Calculated properties

Crystal	Space group	System	Functional	Result
C	R-3m	S substituting for C (site 1 of 2), 1.92% S	GFN1-xTB (tight binding)	calculated highest occupied to lowest unoccupied eigenvalue gap 0.018 eV
iron tetrachloride	Cmmm	neutral chlorine vacancy (2-fold site), 40 atoms/cell	HISS	calculated highest occupied to lowest unoccupied eigenvalue gap 0.239 eV; total spin moment per cell 1 μB; max. atomic spin moment ms 4.063 μB